First-principles data

Calculations on antipolar orthorhombic (Pbca) ZrO2 with Y on 6.25% of the cation sites and compensating vacancies on 1.56% of the O sites, with the dopants filling adjacent cation planes in turn, normal to the polar phase's b axis (Zr₃₀Y₂O₆₃ supercell, zero stress) with r2SCAN+rVV10 yield a smallest pseudocubic lattice constant of 5.049 angstrom, a median of the three pseudocubic lattice parameters of 5.110 angstrom and a longest cell edge in the pseudocubic setting of 5.273 angstrom.